{"compound": "GaK3Te3", "space_group": "P2_1/c", "method": "r2SCAN+rVV10", "first-order pressure coefficient of the electronic gap [meV/GPa]": -42.6, "calculated volumetric deformation potential of the energy gap [eV]": 0.60, "calculated hydrostatic deformation potential of the lowest direct gap (dE/d ln V) [eV]": 1.94, "hydrostatic bulk modulus [GPa]": 14.1}
{"compound": "SrAg2PdF6", "space_group": "P21/c", "method": "r²SCAN", "first-order pressure coefficient of the electronic gap [meV/GPa]": -37.9, "calculated volumetric deformation potential of the energy gap [eV]": 1.71, "calculated hydrostatic deformation potential of the lowest direct gap (dE/d ln V) [eV]": 1.62, "hydrostatic bulk modulus [GPa]": 45.2}
{"compound": "CaS6Sr", "space_group": "C2", "method": "r²SCAN", "first-order pressure coefficient of the electronic gap [meV/GPa]": -46.6, "calculated volumetric deformation potential of the energy gap [eV]": 1.67, "calculated hydrostatic deformation potential of the lowest direct gap (dE/d ln V) [eV]": 1.67, "hydrostatic bulk modulus [GPa]": 35.8}
{"compound": "OSb2Te2", "space_group": "C2/m", "method": "r2SCAN+rVV10", "first-order pressure coefficient of the electronic gap [meV/GPa]": -108, "calculated volumetric deformation potential of the energy gap [eV]": 2.65, "calculated hydrostatic deformation potential of the lowest direct gap (dE/d ln V) [eV]": 2.91, "hydrostatic bulk modulus [GPa]": 24.5}
{"compound": "In2O6W", "space_group": "Pnnm", "method": "r²SCAN", "first-order pressure coefficient of the electronic gap [meV/GPa]": 12.9, "calculated volumetric deformation potential of the energy gap [eV]": -1.38, "calculated hydrostatic deformation potential of the lowest direct gap (dE/d ln V) [eV]": -1.38, "hydrostatic bulk modulus [GPa]": 107}
{"compound": "Tm4(Te4O10)(SO4)4", "space_group": "P-1", "method": "r²SCAN", "remark": "4f levels left out", "first-order pressure coefficient of the electronic gap [meV/GPa]": -108, "calculated volumetric deformation potential of the energy gap [eV]": 2.68, "calculated hydrostatic deformation potential of the lowest direct gap (dE/d ln V) [eV]": 2.65, "hydrostatic bulk modulus [GPa]": 24.9}
{"compound": "Al4O15Sr6Y2", "space_group": "C2", "method": "r²SCAN", "first-order pressure coefficient of the electronic gap [meV/GPa]": 58.0, "calculated volumetric deformation potential of the energy gap [eV]": -5.93, "calculated hydrostatic deformation potential of the lowest direct gap (dE/d ln V) [eV]": -5.61, "hydrostatic bulk modulus [GPa]": 102}
{"compound": "Gd3La13O24", "space_group": "C2", "method": "r²SCAN", "first-order pressure coefficient of the electronic gap [meV/GPa]": 9.8, "calculated volumetric deformation potential of the energy gap [eV]": -1.21, "calculated hydrostatic deformation potential of the lowest direct gap (dE/d ln V) [eV]": -0.86, "logarithmic volume derivative of the magnetic moment": 0.02, "hydrostatic bulk modulus [GPa]": 122}